First-principles data

When an In atom (bonded to 5 O; 2.47 Å from the defect) at interstitial H (charge +1; as a hydroxyl; nearest metals In at 2.5 Å, In at 2.6 Å, In at 2.7 Å, In at 2.8 Å and In at 3.2 Å) in non-crystalline In-Zn oxide of metal composition In:Zn = 5:1 is calculated with LAK on r2SCAN geometries (remark: such values missed their lab check, which had only other elements; a learned potential made the glass), the ¹¹⁵In NQCC (C_Q) is 292 MHz.
When the gas-phase protolysis MoH2(EtCp)2 + CH3OH → MoH(CH3O)(EtCp)2 + H2 is calculated with ωB97M-V//ωB97X-D3(BJ) (remark: this method missed its lab check on transition metals' reaction enthalpies), the ΔHr(T = 298 K) is 7.7 kJ mol⁻¹, the ΔG of reaction at 100 °C and 1 bar is 35.2 kJ mol⁻¹, the ΔG of reaction at 200 °C and 1 bar is 41.9 kJ mol⁻¹, the ΔG of reaction at 300 °C and 1 bar is 48.2 kJ mol⁻¹ and the ΔG of reaction at 400 °C and 1 bar is 54.2 kJ mol⁻¹.